{"formula": "diamond-cubic Ge", "sg": "Fd-3m", "case": "(110) surface, 18.3 Å film, hydrogen-capped", "xc": "GGA-PBE", "electron affinity [eV]": 4.00}
{"formula": "BiSbSe3", "sg": "R3m", "case": "sheet, 1 layer", "xc": "PBE+D3(BJ)", "remark": "doubtful", "electron affinity [eV]": 4.95}
{"formula": "Mg6SiSnGe", "sg": "Imm2", "case": "(100) surface, film 6.9 angstroms in thickness", "xc": "HSE", "remark": "doubtful: the step to a band edge, which was taken from another method's bands, may not hold here", "electron affinity [eV]": 4.02}
{"formula": "bismuth(III) sulfide", "case": "sheet", "xc": "HSE06@PBE", "electron affinity [eV]": 4.19}